Within r2SCAN, monoclinic K3CsSb2O5 [#8] is found to have a mean Bader charge (Cs) of 0.81 e, a mean Bader charge (K) of 0.85 e, a mean Bader charge (Sb) of 1.68 e and a mean Bader charge (O) of -1.34 e.
D022-scandium trialuminide was studied in r2SCAN, where its mean Bader charge (Sc) equals 1.31 e and its mean Bader charge (Al) equals -0.44 e.